Calculated properties

Hf in place of one Si atom in the top plane of the Si-terminated PtSi(011) surface, axes b < a < c by rev-vdW-DF2 → height of Hf above the clean surface's top atoms 0.27 Å, displacement of Hf from the lattice site 0.28 Å, distance from Hf to the nearest Pt 2.63 Å, distance from Hf to the nearest Si 2.93 Å, Bader charge of Hf 1.48 e, largest displacement of a host atom 0.06 Å
Hf-substituted θ-CuAl₂(001) (Al-terminated, one Al → Hf, site depth 2.3 Å) by rev-vdW-DF2 → height of Hf above the clean surface's top atoms -2.21 Å, displacement of Hf from the lattice site 0.12 Å, distance from Hf to the nearest Cu 2.67 Å, distance from Hf to the nearest Al 2.85 Å, Bader charge of Hf 1.06 e, largest displacement of a host atom 0.28 Å
Pt(111) slab with a single Hf-for-Pt substitution at 4.6 Å depth by rev-vdW-DF2 → height of Hf above the clean surface's top atoms -4.53 Å, displacement of Hf from the lattice site 0.05 Å, distance from Hf to the nearest Pt 2.76 Å, Bader charge of Hf 1.80 e, largest displacement of a host atom 0.07 Å
Hf in place of one Si atom 4.1 Å below the Si-terminated NbSi2(10-12) surface by rev-vdW-DF2 → height of Hf above the clean surface's top atoms -4.01 Å, displacement of Hf from the lattice site 0.16 Å, distance from Hf to the nearest Si 2.71 Å, distance from Hf to the nearest Nb 2.79 Å, Bader charge of Hf 1.06 e, largest displacement of a host atom 0.32 Å
Hf substituting for one Si atom at a depth of 2.5 Å in Si-terminated tetragonal WSi₂(112) by rev-vdW-DF2 → height of Hf above the clean surface's top atoms -2.43 Å, displacement of Hf from the lattice site 0.15 Å, distance from Hf to the nearest Si 2.65 Å, distance from Hf to the nearest W 2.70 Å, Bader charge of Hf 1.22 e, largest displacement of a host atom 0.57 Å
one Hf solute atom at a substitutional site 4.0 Å under the FM Co(0001) surface by rev-vdW-DF2 → height of Hf above the clean surface's top atoms -3.91 Å, displacement of Hf from the lattice site 0.05 Å, distance from Hf to the nearest Co 2.54 Å, Bader charge of Hf 1.26 e, change in the slab's magnetic moment -4.3 μB, largest displacement of a host atom 0.17 Å
Al-terminated γ-TiAl(110) surface with one topmost-layer Al atom replaced by Hf, (hkl) based on the 4-atom cell by rev-vdW-DF2 → height of Hf above the clean surface's top atoms 0.23 Å, displacement of Hf from the lattice site 0.23 Å, distance from Hf to the nearest Al 2.87 Å, distance from Hf to the nearest Ti 2.87 Å, Bader charge of Hf 0.14 e, largest displacement of a host atom 0.08 Å
Cu(110) slab with a single Hf-for-Cu substitution at 1.2 Å depth by rev-vdW-DF2 → height of Hf above the clean surface's top atoms -0.93 Å, displacement of Hf from the lattice site 0.23 Å, distance from Hf to the nearest Cu 2.59 Å, Bader charge of Hf 1.36 e, largest displacement of a host atom 0.26 Å
Hf in place of one Al atom 2.5 Å below the Al/Sc-terminated Al3Sc(111) surface by rev-vdW-DF2 → height of Hf above the clean surface's top atoms -2.41 Å, displacement of Hf from the lattice site 0.10 Å, distance from Hf to the nearest Al 2.87 Å, distance from Hf to the nearest Sc 2.95 Å, Bader charge of Hf 0.28 e, largest displacement of a host atom 0.20 Å